[LDA] Ti4TaIr3 (I4/mmm): average DOS within approximately ±0.2 eV of the Fermi level = 0.485 states/eV per atom
[optB86b-vdW] Co2MnNiB2 (Fmm2), +2.25% shear strain between [001] and [100]: average DOS within approximately ±0.2 eV of the Fermi level = 0.965 states/eV per atom, spin polarisation in the vicinity of the Fermi level = -38.92 %, maximum site-projected spin moment = 2.629 μB
[PBEsol] Pt2Cu (C2/c): average DOS within approximately ±0.2 eV of the Fermi level = 1.131 states/eV per atom, unscreened plasma energy averaged over polarisation directions = 4.610 eV, directionally averaged resistivity–mean free path product = 8.369 10⁻¹⁶ Ω m²
[PBEsol] YRu2Sb2 (I4/mmm): average DOS within approximately ±0.2 eV of the Fermi level = 0.469 states/eV per atom, VRH shear modulus G = 42.21 GPa, VRH Young's modulus = 114.4 GPa, elastic stiffness c11 = 176.6 GPa, elastic stiffness c12 = 119.8 GPa, elastic stiffness c13 = 95.06 GPa
[r2SCAN] IrRhZnSn (F-43m): average DOS within approximately ±0.2 eV of the Fermi level = 0.513 states/eV per atom, average Fermi velocity = 4.068 10⁵ m/s, unscreened plasma energy averaged over polarisation directions = 4.966 eV, directionally averaged resistivity–mean free path product = 14.60 10⁻¹⁶ Ω m²
[r2SCAN+SOC] MgSc3Pd2 (P4/mmm): average DOS within approximately ±0.2 eV of the Fermi level = 0.717 states/eV per atom
[HSE06] La2Zn2Al4SiGe (Amm2): average DOS within approximately ±0.2 eV of the Fermi level = 0.441 states/eV per atom
[r2SCAN+SOC] TiAu4 (I4/m), +1.5% uniaxial strain along [100], other dimensions held: average DOS within approximately ±0.2 eV of the Fermi level = 0.619 states/eV per atom
[LDA (VWN)] Mo2IrRh (Cmmm): average DOS within approximately ±0.2 eV of the Fermi level = 0.562 states/eV per atom, average Fermi velocity = 6.212 10⁵ m/s
[PBEsol] PdGa (Pnma), on the lattice of PdSn: average DOS within approximately ±0.2 eV of the Fermi level = 0.476 states/eV per atom
[HISS] C15 ZrCo2 (Fd-3m), +0.8% uniaxial strain along [001]: average DOS within approximately ±0.2 eV of the Fermi level = 0.640 states/eV per atom
[MS2] Sc2RuAl (Fm-3m): average DOS within approximately ±0.2 eV of the Fermi level = 0.547 states/eV per atom, average Fermi velocity = 4.443 10⁵ m/s
[optB86b-vdW] RuNiAgAl2 (I4mm): average DOS within approximately ±0.2 eV of the Fermi level = 0.400 states/eV per atom
[GAM] CaMgPd2Si2 (P-3m1), on the lattice of CaMgPd2Ga2 (remark: doubtful: it relaxed to a cell whose proportions differ from the given one's by over 8%): average DOS within approximately ±0.2 eV of the Fermi level = 0.423 states/eV per atom
[OFR2] Sc3C2 (R-3m): average DOS within approximately ±0.2 eV of the Fermi level = 0.316 states/eV per atom, total energy with respect to the P-3m1 structure = 9.03 meV/atom
[r2SCAN+D3(BJ)+SOC] Y3Li2Ag (P4/mmm): average DOS within approximately ±0.2 eV of the Fermi level = 0.811 states/eV per atom